Simulation summary

Compound & System & Functional & Remark & Average out-of-plane polar off-centering of cations relative to anions in the bulk [angstrom] \\
\hline
shorted FeCAP made of (001)-oriented Pca21 Hf$_{0.5}$Zr$_{0.5}$O$_{2}$ and (111)-oriented, tantalum-terminated TaN electrodes & 8 cation planes thick, ordered alloy, rock-salt TaN strained to fit the film, abrupt single-domain model, polarization counted from cubic fluorite, with 1 O added for each outermost cation at its top interface, polarized toward the top interface & r²SCAN+rVV10 & not checked against measurements & 0.29 \\
short-circuited Pt(111)/wurtzite Al$_{0.67}$Sc$_{0.33}$N(0001)/Pt(111) capacitor & 8 cation planes thick, ordered alloy with zigzag chains of the rarer cation, fcc Pt strained to fit the film, abrupt single-domain model, with Ti in place of the metal of the electrode's first plane at its top interface, polarized toward the top interface & r²SCAN+rVV10 & not checked against measurements & 0.50 \\
tetragonal PbTiO$_{3}$(001) thin film (space group P4mm) with gold (001) top and bottom electrodes shorted together & 16 cation planes thick, ending in TiO2 below and PbO above, fcc Au strained to fit the film, abrupt single-domain model, polarized toward the top interface & r²SCAN+rVV10 & not checked against measurements & 0.41 \\
a shorted capacitor of polar (Pca21) Hf0.5Zr0.5O2 (111) between Pt(111) electrodes & 6 cation planes thick, ordered alloy, fcc Pt strained to fit the film, abrupt single-domain model, polarization counted from cubic fluorite, with Al in place of all the outermost cations and 1/2 O removed for each outermost cation at its top interface, polarized away from the top interface & r²SCAN+rVV10 & not checked against measurements & 0.17 \\